Computed values

HSE run on non-crystalline HfO2 layer over a non-crystalline InGa3Zn2O8 underlayer, In atom (bonded to 5 O at 2.04 to 2.19 Å; 3.1 Å from the defect's centre; 3.4 Å into the amorphous InGa3Zn2O8 from the interface) at C on O's site with added H (charge +4; spin moment 1 μB; 1.0 Å into the amorphous InGa3Zn2O8 from the interface) in a stack (remark: one small model of the interface; includes a wider rearrangement of the stack; atoms move off their sites; a lower structure may be missing) finished: In IAO charge (ground state) = 1.26 e
r2SCAN+rVV10//rev-vdW-DF2 run on CH4(ads) on CoSi2(111) with Si termination (remark: the same calculation in rev-vdW-DF2 missed its lab check) finished: E_ads (negative if bound) = -0.12 eV
PBE0-D3(BJ)//ωB97X-D3(BJ) run on gas-phase dissociation GaH(OMe)2 → Ga(OMe)2 + H (remark: not checked against measurements) finished: D_0 = 3.23 eV
LAK on r2SCAN geometries run on InGaZnO4 (amorphous, quench rate = 3 K/ps), Zn atom (bonded to 4 O; to 5 O without the defect; 3.56 Å from the defect) at an O vacancy holding two H (charge +2; as one H on metal and a hydroxyl; the missing O was bonded to 2 In and 1 Ga; nearest metals Ga at 1.9 Å, In at 2.0 Å, In at 2.3 Å, Ga at 3.3 Å and Zn at 3.6 Å) (remark: such values missed their lab check; a learned potential made the glass) finished: ⁶⁷Zn C_Q = -26.4 MHz
rev-vdW-DF2 run on dissociation of adsorbed AlCl2 into adsorbed AlCl and Cl on Mo(321) (remark: this method puts whole depositions too far uphill) finished: surface reaction energy ΔE, each adsorbate in its own cell = -0.83 eV
PBE0-D3(BJ)//ωB97X-D3(BJ) run on the gas-phase dissociative ionization e⁻ + GaMe2(nPr) → GaMe(nPr)⁺ + CH3 + 2 e⁻ (remark: not checked against measurements) finished: thermochemical threshold at 0 K = 8.85 eV
HSE06-D3(BJ)//r2SCAN+rVV10 run on hydroxylated m-HfO2(-111), OH_t = 2.3 nm⁻² and OH_br = 2.3 nm⁻² (t = terminal, br = bridging), reaction O-H* + O-HfI3* → (O)2HfI2* + HI (later ligand exchange; following O-H* + HfI4 → O-HfI3* + HI; the grafted Hf is bonded to two O and one OH of the surface), 1.31 nm² supercell (remark: not checked against measurements) finished: net reaction energy to the desorbed, separated products = 2.15 eV, reaction energy to infinitely separated products (best site among those sampled) = 2.04 eV, E_rxn, adsorbed final state, no desorption = 1.19 eV, energy required to desorb the gaseous product = 0.96 eV
PBE0-D3(BJ)//ωB97X-D3(BJ) run on gas-phase dissociation Sb(OMe)2 → Sb(OMe) + OCH3 (remark: not checked against measurements) finished: D_0 = 2.70 eV
ωB97M-V/SMD//B3LYP-D4 with 12 explicit outer waters run on [Fe(C2H7NO)(H2O)5]³⁺ dissolved in water, octahedral, sextet, ligand bound by 1 alcohol O, protonated at amine N; ligand, in any protonation state: ethanolamine finished: intrinsic atomic orbital charge summed over the explicit outer waters = 0.76 e
HSE run on regular C-C bond with added 2 F near the interface of SiO2 on the polar faces of 4H-SiC (model 4), Si-face (0001) 4H-SiC under study at interface 1 with SiO2, defect depth 1.1 Å in the 4H-SiC (remark: one site in one model; the passivant doesn't stay bonded at the defect; the defect moves or rebonds away from this site) finished: spin-only total magnetic moment of the supercell, charge state -1 = 1 μ_B, peak single-atom spin from Hirshfeld population analysis, on C, in the -1 charge state = 0.57 μ_B
non-spin-polarized r2SCAN+rVV10//rev-vdW-DF2 in VASP run on AlCl4* decomposition to AlCl3* + Cl* on RhAl(110) (remark: the same calculation in rev-vdW-DF2 missed its lab check; these minima needn't be the lowest) finished: forward reaction barrier relative to the local minimum directly before the TS = 0.553 eV, E_a,rev from the local minimum directly following the TS = 0.746 eV
ωB97M-V/C-PCM//B3LYP-D4 run on the aqueous cleavage of the Si-O bond of Si(OH)3-OSiH3 (a cluster model of SiO2) by acid hydrolysis with H3O⁺, 3 further explicit waters, etchant at 1 mol/L, an alternative to the lowest path found, associative path (remark: this method missed its lab check; probably too high, as the hydronium must stay beside the bond) finished: activation free energy at 25 °C (largest rise from the reactants or any earlier minimum) = 92.4 kJ mol⁻¹